Crystal & Space group & Functional & Result \\
\hline
orthorhombic NbW3Mo4 & Pmmm & DFT (r2SCAN) & imaginary part of the dielectric constant due to interband transitions at 0.5 eV 33; imaginary part of the dielectric constant due to interband transitions at 0.75 eV 25; imaginary part of the dielectric constant due to interband transitions at 1 eV 29; imaginary part of the dielectric constant due to interband transitions at 1.25 eV 33; imaginary part of the dielectric constant due to interband transitions at 1.5 eV 34; imaginary part of the dielectric constant due to interband transitions at 2 eV 23 \\
tetragonal WPt9Zn2 & P4/mmm & DFT (r2SCAN) & imaginary part of the dielectric constant due to interband transitions at 3 eV 20; imaginary part of the dielectric constant due to interband transitions at 5 eV 6.4 \\